We ran DFT-r2SCAN on NaTlCu12Al16Th2O48 (space group F23) and found that its E_form is -2.24 eV atom⁻¹.
We ran r2SCAN+rVV10 on NaCl-type RbI and found that its E_form is -1.71 eV atom⁻¹. In the lab, it shows a formation enthalpy of -328 kJ/mol (298 K).
When monoclinic PtHf3Ti12O32 (space group C2, monoclinic) is calculated with DFT-HSE06, the E_form is -3.08 eV atom⁻¹.
We ran DFT-r2SCAN on rhombohedral LiTaB3 (space group R-3m, rhombohedral) and found that its E_form is -0.56 eV atom⁻¹.
We ran r2SCAN+rVV10 on In8SeS5Cl6 (space group Cm) and found that its E_form is -0.98 eV atom⁻¹.
When triclinic Ga7RhTi8O28 (space group P1, triclinic) is calculated with DFT-r2SCAN, the E_form is -2.56 eV atom⁻¹.
When rhombohedral Pa2Ni9P (space group R3m, rhombohedral) is calculated with DFT-r2SCAN, the E_form is -0.45 eV atom⁻¹.
When tetragonal LaPaO4 (space group I4_1/a, tetragonal) is calculated with DFT-HSE06, the E_form is -3.84 eV atom⁻¹.
We ran DFT-r2SCAN on tetragonal NaBaAgSiO4 (space group P-42_1m, tetragonal) and found that its E_form is -2.36 eV atom⁻¹.
We ran DFT-PBEsol on tetragonal SrAl3Si (space group P4/nmm, tetragonal) and found that its E_form is -0.25 eV atom⁻¹.
We ran DFT-r2SCAN on tetragonal ScPt5Ga2 (space group I4/mmm, tetragonal) and found that its E_form is -0.88 eV atom⁻¹.
We ran DFT-r2SCAN on KHf5Ta2N8 (space group P-6m2) and found that its E_form is -1.59 eV atom⁻¹.
When Ti2O2N (space group R-3m) is calculated with DFT-r2SCAN, the E_form is -2.63 eV atom⁻¹.
We ran DFT-r2SCAN on monoclinic TaNi13Pd2Al4 (space group C2/m, monoclinic) and found that its E_form is -0.43 eV atom⁻¹.
When cubic Li3PoF (space group Pm-3m, cubic) is calculated with r2SCAN+rVV10, the E_form is -1.79 eV atom⁻¹.
We ran DFT-r2SCAN on rhombohedral KGdO2 (space group R-3m, rhombohedral) and found that its E_form is -2.92 eV atom⁻¹.